When Y2Co5As2 [P4/mmm, No. 123] is calculated with DFT-PBEsol, the lowest optical phonon at the zone centre (negative if imaginary) is 90.44 cm⁻¹. When SrLiBi [P-6m2, No. 187] is calculated with PET-MAD-S 1.6 (machine-learned potential), the lowest optical phonon at the zone centre (negative if imaginary) is 78.34 cm⁻¹. When BiAlF6 [R-3] is calculated with SevenNet-0 (machine-learned potential), the lowest optical phonon at the zone centre (negative if imaginary) is 86.35 cm⁻¹. When ZnSc2SnO6 [R3] is calculated with SevenNet-l3i5 (machine-learned potential), the lowest optical phonon at the zone centre (negative if imaginary) is 88.16 cm⁻¹.